[DFT (r2SCAN)] amorphous In-Ga-Zn oxide (In:Ga:Zn = 3:2:1), O atom (bonded to 2 In and 2 Ga; 3.03 Å from the defect) at an O vacancy holding two H (charge +2; as one H on metal and a hydroxyl; the missing O was bonded to 1 In, 1 Ga and 1 Zn; nearest metals Zn at 1.9 Å, Ga at 1.9 Å, In at 2.3 Å, Ga at 3.3 Å and In at 3.7 Å) (remark: such values missed their lab check; a learned potential made the glass): ¹⁷O quadrupole coupling C_Q (eQV_zz/h) = 3.04 MHz, ηQ = 0.63
[DD-PBE0 on HSE06 geometries] ordered Hf₀.₅Zr₀.₅O₂ [Pc], complex formed by titanium substituting for hafnium and lanthanum substituting for hafnium, polar orthorhombic phase, Hf and Zr in alternate (001) planes, charge 0, spin 1/2, about C1 symmetry, nucleus: Zr with 7 O at 2.03 to 2.24 Å, 3.21 Å from the atom with the most spin (remark: not checked against measurements; a lower, rearranged state exists): quadrupole interaction constant eQV_zz/h for zirconium-91 = -31.1 MHz
[hybrid DFT (HSE06)] N dangling bond (backed by two Si) with added F near the interface of Si₃N₄ on the polar faces of Al₀.₂₅Ga₀.₇₅N, 3.3 Å inside a-Si₃N₄, from interface 1, the metal face (0001) of Al₀.₂₅Ga₀.₇₅N against Si₃N₄ (remark: one site in one model; a lower structure may be missing; the passivant doesn't stay bonded at the defect; the defect moves or rebonds away from this site; this method missed its lab check): thermodynamic charge transition level ε(-1/-2) referenced to the Al₀.₂₅Ga₀.₇₅N valence band maximum = 1.92 eV
[HSE06 on r²SCAN geometries] amorphous phase of In-Ga-Zn-O with 4:1:1 cation stoichiometry, O atom (bonded to 3 In; 2.78 Å from the defect) at an O vacancy holding two H (charge 0; as two H on metals; the missing O was bonded to 4 In; nearest metals In at 2.1 Å, In at 2.2 Å, In at 2.3 Å, In at 2.4 Å and Ga at 3.2 Å) (remark: such values missed their lab check; a learned potential made the glass): ¹⁷O quadrupole coupling C_Q (eQV_zz/h) = 5.84 MHz
[RPBE//rev-vdW-DF2] N(CH₃)₂ elimination from surface-bound Mo(N(CH₃)₂)4, giving adsorbed Mo(N(CH₃)₂)3 and adsorbed N(CH₃)₂, on Mo(110) with 14.3 Zn atoms/nm² preadsorbed, surface cell area 1.75 nm² (remark: DFT didn't follow the whole path; it binds differently on the clean surface): ETS(covered) − ETS(clean), both relative to the gas phase = 3.10 eV
[r²SCAN on HSE06 geometries] wurtzite GaN, complex formed by a missing nitrogen atom and sulfur substituting for nitrogen, charge +1, spin 1/2, about C1 symmetry, nucleus: Ga with 4 N at 1.94 to 1.95 Å, 3.16 Å from the atom with the most spin (remark: the isotropic part lacks core polarization; in a test radical the isotropic part was over 25% off the all-electron value): Fermi contact term for ⁶⁹Ga = 59.6 MHz, ⁶⁹Ga anisotropic hyperfine parameter b (A∥ = a + 2b) = 4.26 MHz
[hybrid DFT (HSE06)] ZrSiO4 [I41/amd], F on O's site next to a vacancy of O, charge 0, spin 1/2, about Cs symmetry, nucleus: O with 1 Si at 1.68 Å and 2 Zr at 2.13 to 2.27 Å, 1.68 Å from the atom with the most spin, mean of 2 alike (remark: this charge is never the stable one): Fermi contact hyperfine coupling a_iso of ¹⁷O = -2.28 MHz, ¹⁷O anisotropic HFCC A_aniso (A∥ = A_iso + 2A_aniso) = -2.74 MHz, ¹⁷O NQCC = -3.18 MHz, quadrupolar asymmetry parameter ηQ = 0.71, site spin magnetisation (Voronoi-cell integration) = 0.018 electrons, p contribution to the site's PAW-sphere spin magnetisation = 0.008 electrons
[B3LYP-D4/C-PCM] the second transition state in the aqueous cleavage of the Ge-Ge bond of GeH(GeH3)2-GeH3 (a cluster model of germanium) by OH⁻ with N(CH3)4⁺, 3 further explicit waters, etchant at 1 mol/L, its parts already together, direct path with no adduct; at this point: H transfer: Ge–Ge_LG distance (LG: leaving group) = 4.217 Å, abs(ν_imag) = 1362 1/cm
[r²SCAN+rVV10] clean La₂O₃(0001) (hexagonal polymorph), etch step *LaBr2 + HBr(g) → *LaBr2-Br + H (on 1 O), where Br is shared with La (HBr splitting its H-Br bond; once the site has reacted with 2 HBr), 1.20 nm² surface cell (remark: the saddle may be that of another motion; charges from the smooth valence density): transition-state Bader charge q of the reacting oxygen atom = -1.43 e, transition-state Bader charge q of the reacting lanthanum atom = 2.08 e, transition-state Bader charge q of the reacting bromine atom = -0.12 e, transition-state Bader charge q of the reacting hydrogen atom = 0.15 e
[PBEsol on HSE06 geometries] beta-Ga2O3 [C2/m], Li on Ga's site next to S on O's site, charge +1, spin 1/2, on the Ga site with 4 O at a mean 1.84 Å and the O site with 3 Ga at a mean 1.91 Å, about C1 symmetry, nucleus: Ga with 4 O at 1.81 to 1.94 Å, 2.94 Å from the atom with the most spin (remark: this charge is never the stable one): nuclear quadrupole coupling constant (NQCC) of gallium-69 = 44.7 MHz, site spin magnetisation (Voronoi-cell integration) = 0.004 electrons
[DFT (PBEsol)] clean (2 × 1) Si(001) surface, band of the bend of SiH bonded to two Cl and Ge (the higher in wavenumber of 2 such; one mode per cell) at the reacting site after the step SiH2Cl2(g) → SiHCl2* + H* (at the two atoms of one dimer (bare Ge and bare Ge)), cell area 2.4 nm² (remark: not checked against measurements; the product may have lower forms): surface-normal component of the infrared intensity per cell = 0.3 km/mol
[r²SCAN+rVV10] SH/H-terminated Ge(100)-(2×1) (one of each per dimer, all SH on the same side of the dimer row), band of the Hf-S stretch of S bonded to Ge and Hf (mixed with the Ge-S stretch of S bonded to Ge and Hf; one mode per cell) at the reacting site after the step S-H* + HfCl4 → S-HfCl3* + HCl, cell area 1.3 nm² (remark: the product may have lower forms): mean bond distance of the stretching bonds = 2.414 Å, Cartesian force constant of the bonded pair projected onto the bond axis = 9.9 eV/Å², participation of the named motion in the band = 55 %
[r²SCAN on r²SCAN+rVV10 geometries] amorphous SiOₓ with x = 1.5 (modelled as Si44O66), reaction Si-O + NH3 → Si-NH2 + H-O of one molecule with one Si-O bond, at one 1.64 Å bond picked for a low transition state, with the attacked Si bonded to 3 O and 1 Si, and the leaving O to 2 Si at an angle of 141° to the bond (remark: barely checked against measurements; the glass is a bond-switching model; probably about 0.2 eV too low, to judge by coupled cluster on molecules): ΔE‡ (relative to the separated gas molecule and glass) = 0.79 eV, transition-state energy above the molecule's lowest state beside the bond = 1.04 eV
[harmonic transition-state theory on rev-vdW-DF2] step in which adsorbed RhCl(PF₃)₂ and adsorbed Si react to give adsorbed Rh(PF₃)₂ and adsorbed SiCl on Rh(211) (remark: this method missed its lab check on barriers; a bond is so stretched that an adsorbate may be little more than its pieces; a lower path, on which other bonds change too, may exist; the barrier may be far too high, as the path may not begin at the reactant's lowest pose): lg(kf/s⁻¹) at 200 °C, site-normalised, unit coverages = -4.5, lg(kf/s⁻¹) at 300 °C, site-normalised, unit coverages = -1.5, lg(kf/s⁻¹) at 400 °C, site-normalised, unit coverages = 0.6
[r²SCAN+rVV10] (Zn, Hf) co-doped layered hexagonal Al₀.₇₅Sc₀.₂₅N with 8.33% Zn and 8.33% Hf on the cation sites, layers held flat, zero stress, one Al₂₈Sc₁₂Hf₄Zn₄N₄₈ special quasirandom structure (SQS): cell volume normalized per cation site = 22.30 Å3, lattice constant ratio (c/a) = 1.261
[r²SCAN+rVV10] polar orthorhombic (Pca21) Hf₀.₂₅Zr₀.₇₅O₂ with Ca on 3.12% of the cation sites and compensating vacancies on 1.56% of the O sites, σ = 0, one Zr₂₄Hf₇CaO₆₃ SQS supercell, coherent polarization reversal with polar/spacer layer exchange: transition-state volume per cation = 33.95 Å3, theoretical VBM–CBM gap (at the transition state) = 4.2 eV
[ωB97M-V//r²SCAN+rVV10] hydroxylated m-ZrO₂(-111) (2.3 terminal OH, 2.3 bridging OH and 2.3 H₂O per nm²), reaction O-H* + Ti(OiPr)4 → O-Ti(OiPr)3* + iPrOH (first ligand exchange), 1.33 nm² surface cell (remark: not checked against measurements): adsorption energy of the reactant before it reacts (negative values mean binding) = -2.75 eV, overall reaction energy, from separated reactants to separated products = -1.03 eV, reaction energy ΔE, separated reactants → separated products, at the most favorable site found = -2.36 eV, energy of the adsorbed products relative to the separated reactants, before desorption = -1.98 eV, energy of desorption of the gaseous product = 0.95 eV
[DFT (PBEsol)] a (100) superlattice of anatase TiO2 and HfO2, 3 and 1 cation planes in turn, stress-free, space group P21/m (remark: not checked against measurements): lowest non-acoustic phonon frequency at the gamma point (48-atom cell, LO-TO splitting omitted) = 40 1/cm, maximum zone-center optical frequency ω_max for the 48-atom cell excluding LO-TO splitting = 861 1/cm
[PBE0-D3(BJ)/SMD//B3LYP-D4] NH₃-promoted aqueous-phase hydrolysis of the Ge-Si linkage in the Ge(OH)₃-SiH₃ cluster representing SiGe, plus 3 explicit H2O, etchant conc. 1 M, proceeding associatively (remark: this method missed its lab check; ωB97M-V's barriers for Ge and SiGe are far above those from measured etch rates): free energy of activation ΔG_act (25 °C, max. rise from reactants or any prior minimum) = 114.8 kJ mol⁻¹, lg(k/s⁻¹) per bond from Eyring theory at 25 °C and c(etchant) = 1 mol/L = -7.3
[HISS] O-vacancy defect in a-In-Mg-Zn-O of metal composition In:Mg:Zn = 3:1:2 (atomic), EF = EC, 11 sampled sites capable of trapping electrons (remark: a learned potential made the glass; not checked against measurements): sites stable in the +2 charge state, as a share of all sites = 73 %, sites stable in the 0 charge state, as a share of all sites = 27 %
[DFT (r2SCAN)] an O vacancy with added S near the interface of amorphous HfO2 on amorphous In2O3, 6.5 Å into the amorphous In2O3 from interface 1 (remark: one site in one model; a lower structure may be missing; not checked against measurements): energy gain on capture of a free S atom (positive if bound), Fermi level at the a-In₂O₃ valence band maximum = 1.56 eV, binding energy of S relative to a free S atom (positive if bound), Fermi level at midgap of amorphous In₂O₃ = 2.69 eV, S binding energy with EF at the conduction band edge of a-In₂O₃ (free-atom reference, positive = bound) = 3.81 eV
[hybrid DFT (HSE06)] monoclinic HfO2 [P21/c], C on O's site next to Sn on Hf's site, charge -1, spin 1/2, on the O site with 4 Hf at a mean 2.20 Å, about C1 symmetry, nucleus: Hf with 6 O at 2.03 to 2.28 Å and 1 C at 2.24 Å, 2.24 Å from the atom with the most spin (remark: this charge is never the stable one): site spin magnetisation (Voronoi-cell integration) = 0.034 electrons, site-projected net spin of s character (PAW sphere) = 0.002 electrons, p contribution to the site's PAW-sphere spin magnetisation = 0.004 electrons, Nd↑ − Nd↓ in the atom's PAW sphere = 0.021 electrons
[DFT (r2SCAN)] H_i near the interface of nitrided SiO₂ with polar-face 4H-SiC, 4.7 Å into the 4H-SiC from interface 2, the C face, (000-1), of 4H-SiC against nitrided SiO2, bonded to 1 C at charge +1, bonded to 4 Si at charge -1, Fermi level at the VBM of 4H-SiC, against H2 molecules (remark: one site in one model; not checked against measurements): formation energy of the defect with charge q = +1 = 1.06 eV, formation energy of the defect with charge q = 0 = 2.95 eV
[r²SCAN+rVV10] LaAlO₃ (amorphous), reaction La-O + HBr → La-Br + H-O of one molecule with one La-O bond, at a typical 2.43 Å La–O bond (attacked La with CN = 8 to O, leaving O bound to 4 La, angles 103°, 105° and 110° to the bond), final state (remark: a learned potential made the glass; other bonds change too; the molecule falls apart with no barrier; the attacked bond doesn't fully break): d(La–O) between the attacked and leaving atoms = 2.61 Å, La···Br separation of the attacked centre and the guest molecule's Br = 2.90 Å, interatomic distance between the reacting molecule's Br and the migrating H = 2.66 Å, d(O_leaving–H_transferred) = 1.00 Å
[harmonic transition-state theory on optB88-vdW//rev-vdW-DF2] the reaction NH3* + O* → NH2* + OH* on Al/Cu-terminated η2-CuAl(001) (axes b < c < a) (remark: the same calculation in rev-vdW-DF2 missed its lab check on barriers): lg(k_rev/s⁻¹) at 300 °C, site-normalised, unit coverages = 10.9
[LC-ωPBE-D3(BJ)/SMD//B3LYP-D4] the aqueous cleavage of the Ge-Si bond of GeH(SiH3)(OH)-SiH3 (a cluster model of SiGe) by F⁻ with NH4⁺, 3 further explicit waters, etchant at 1 mol/L, its parts already together, an alternative to the lowest path found, direct path with no adduct (remark: this method missed its lab check; ωB97M-V's barriers for Ge and SiGe are far above those from measured etch rates): free energy of activation ΔG_act (25 °C, max. rise from reactants or any prior minimum) = 155.8 kJ mol⁻¹
[PBEsol ΔSCF on r²SCAN+rVV10 geometries] CH₃-functionalized a-SiO₂ with 4.1 Si-CH₃ sites per nm², C atom (in a molecule with no bond to the surface; bonded to 3 H and O) of intact adsorbed Hf(MeCp)2Me(OMe), surface concentration Γ = 0.69 nm⁻² (remark: not checked against measurements; one small patch, and a learned potential made the glass): core-level C 1s binding-energy shift (relative to C bonded to 3 H and O in gaseous Hf(MeCp)2Me(OMe)) = -1.33 eV
[LC-ωPBE-D3(BJ)/SMD//B3LYP-D4] aqueous In-O scission with HF as the etching species (In(OH)₂(H₂O)-OIn(OH)₂(H₂O) cluster for In₂O₃), 3 extra explicit H2O, [etchant] = 1 M, incoming ligand coordinates to the metal first (remark: this method missed its lab check; the change with temperature is unreliable; the metal has fewer neighbors than in many solids, so may react far more easily than its film; the metal may hold too few waters; ωB97M-V's barriers on metals are below measured ones; forms with a further bridge, which can be much lower, were left out): lg(k/s⁻¹) per bond from Eyring theory at 80 °C and c(etchant) = 1 mol/L = 7.4
[PBE0-D3(BJ)/SMD//B3LYP-D4] aqueous Al-O scission with HBr as the etching species (Al(OH)₂(H₂O)-OAl(OH)₂(H₂O) cluster for Al₂O₃), 3 additional explicit water molecules, 1 M preassociated etchant, direct pathway without adduct formation (remark: this method missed its lab check; includes the metal's uptake of water; the metal may hold too few waters; forms with a further bridge, which can be much lower, were left out): free energy of the pre-reaction complex with respect to the isolated reactants at 25 °C = -37.2 kJ mol⁻¹, relative Gibbs energy of the post-reaction complex (25 °C, separated reactants as zero) = -8.5 kJ mol⁻¹
[DFT (r2SCAN)] oxygen vacancy with incorporated selenium near the interface between amorphous SiO₂ and the amorphous InGaZnO₄ beneath it, in the amorphous InGaZnO₄, 1.3 Å away from interface 1 (remark: one site in one model; a lower structure may be missing; includes a wider rearrangement of the stack; an unsure charge correction; not checked against measurements): energy gain on capture of a free Se atom (positive if bound), Fermi level at the a-InGaZnO₄ valence band maximum = 3.79 eV, binding energy of Se relative to a free Se atom (positive if bound), Fermi level at midgap of amorphous InGaZnO₄ = 2.28 eV
[DFT (r2SCAN)] amorphous Ga-Zn oxide (Ga:Zn = 1:2), O atom (bonded to 1 Ga and 3 Zn; 3.42 Å from the defect) at an O vacancy holding two H (charge +2; as one H on metal and a hydroxyl; the missing O was bonded to 1 Ga and 3 Zn; nearest metals Zn at 1.7 Å, Zn at 2.0 Å, Zn at 2.9 Å, Ga at 3.0 Å and Zn at 3.1 Å) (remark: such values missed their lab check; a learned potential made the glass; includes a lasting rearrangement of the glass): ¹⁷O quadrupole coupling C_Q (eQV_zz/h) = -1.98 MHz, ηQ = 0.81
[LAK on r²SCAN geometries] Cl-doped Zn₂SnO₄ (P₄₁₂₂), 6.25% Cl_O, 3.1×10²¹ cm⁻³, periodic array of neutral dopants, site beside 3 Zn and 1 Sn, at the undoped r2SCAN lattice, no spin-orbit coupling (remark: not checked against measurements): theoretical undoped band-gap energy Eg0 = 2.266 eV